Calculated properties

Calculations on Au3ZnSn3 [R-3] with PET-OMAD-S (machine-learned potential) yield a compression modulus of 56 GPa. Calculations on the (10-10) surface of CaMgIn [P-62m] (13.8 Å film) with SG4 (remark: doubtful: it includes the strain energy of another functional's geometry) yield a surface formation energy of 0.93 J m⁻². With GGA-PBEsol, we obtain for the (010) surface of IrIn [C2/m] (6.7 Å film) a surface formation energy of 1.38 J m⁻². With r2SCAN+D3(BJ), we obtain for a ruthenium atom occupying an antimony lattice site in famatinite (Cu₃SbS₄) (site fraction 1/4) an electronic DOS in a window of about ±0.4 eV centered on the Fermi energy of 0.278 states/eV per atom. Calculations on a neutral N interstitial in Ag3Sn [P63/mmc] (24-atom cell) with GGA-PBEsol yield an electronic DOS in a window of about ±0.4 eV centered on the Fermi energy of 0.283 states/eV per atom. Calculations on Ga5AlP4As2 [Cm] with r2SCAN meta-GGA (remark: doubtful) yield an electron effective mass of 0.34 m_e. Calculations on a chlorine atom occupying a tellurium lattice site in Hf₃S₃Se₂Te [P3m1] (site fraction 1/4) with rMS-RPBEl (remark: doubtful: it includes the strain energy of another functional's geometry) yield a ΔE_sub of -0.81 eV. Calculations on a (112̄0)-oriented ordered Ba₂Si₀.₅Ge₀.₅ surface [R3̄m] (5.5 Å slab) with r2SCAN meta-GGA yield an electron affinity (EA) of 1.98 eV. Calculations on InGa5Al2N8 [P-42m] with HSE06 hybrid DFT yield a calculated largest gap near EF of 3.081 eV and a calculated HOMO-LUMO gap of 3.081 eV. Calculations on the (010) surface of Ti5Sb [Cmmm] (19.5 Å film) with r2SCAN+SOC yield a calculated energy gap of 0.00 eV. Calculations on a neutral sulfur monovacancy (next to 3 Hg and 1 Mg) in Zn₂Hg₃MgS₆ [Cm] (pure-element reservoirs, 36-atom supercell) with HSE06 hybrid DFT yield a defect formation enthalpy ΔHf of 1.85 eV. With DFT-LDA, we obtain for a (010)-oriented ZnBe₂Te₃ surface [Cc] (12.2 Å slab) an ionization potential (IP) of 5.45 eV.